Simulation summary

Crystal, Symmetry, Method, Formation enthalpy [eV/atom]
CaAg3Si2, "P6/mmm, hexagonal", r²SCAN, -0.01
GdThTl, "P63/mmc, hexagonal", GGA-PBE, -0.11